First-principles data

OH-terminated m-HfO$_2$($\bar{1}$11) (terminal OH: 2.3 nm⁻², bridging OH: 2.3 nm⁻²), N atom (in C9H16HfN2; bonded to 2 C and Hf, and to Hf of the surface; N-C 1.48 Å, N-Hf 2.23 Å, N-surface Hf 2.44 Å) of the adsorbed product of the step O-Hf(C5H5)(NMe2)2* + O → O-Hf(C5H5)(NMe2)(NMeCH2)* + OH (earlier: HfCp(NMe2)3 binds at O-H and loses NMe2 as HNMe2), θ = 0.76 nm⁻² by r²SCAN ΔSCF on r²SCAN+rVV10 geometries (remark: its lab check passed, but had no case like this; the product may have lower forms) → E$_B$(N 1s) (adsorbate-free surface E$_{vac}$ = 0, calibrated to one experimental line) 403.12 eV